Task: estimate the DFT (r2SCAN) result for CsCl-type rhodium aluminide.
Answer: volume 13.2 Å³ per atom

Q: What does DFT-LDA give for CIPS (CuInP2S6) [Cc]?
A: The volume is 19.4 Å³ per atom.

Task: estimate the r²SCAN+rVV10 result for NaThBi4 [Cmcm].
Answer: formation energy -0.43 eV per atom

Task: estimate the DFT (r2SCAN) result for Si: the Si(001) surface with 1 As, 2 P and 2 H added, structure 4b1b35.
Answer: energy from the start -2.93 eV

Q: What does band alignment in G0W0 (on r²SCAN's bands) give for the (100) surface of GaSbO4 [I41md]?
A: The ionisation energy by G0W0 is 9.59 eV and the electron affinity by G0W0 at the most stable face is 6.08 eV.

Q: What does DFT (r2SCAN) give for NiPdBi2 [Pmma]?
A: The magnetic moment is 0.00 μB per atom.

Q: What does DFT (r2SCAN) give for ordered LiBa0.5Ca0.5H3 [Cm]?
A: The magnetic moment is 0.00 μB per atom.

Q: What does DFT (PBE) give for a (110) slab of Ag2ScY [Fm-3m]?
A: The work function is 3.39 eV.

Q: What does r²SCAN+rVV10 give for CaLaTeI3 [P21/m]?
A: The formation energy is -1.81 eV per atom.

Task: estimate the DFT (r2SCAN) result for a (201) slab of AgBa [Pnma].
Answer: surface energy 0.51 J/m²

Task: estimate the DFT (r2SCAN) result for ZrNiGa2 [I4mm].
Answer: volume 15.3 Å³ per atom

Q: What does r²SCAN give for BAs:Be (N_Be = 10^19.3 cm⁻³, T_growth = 900 °C, anion share = 1) (remark: an upper limit)?
A: The log10 of the compensating charge per cm³ is 12.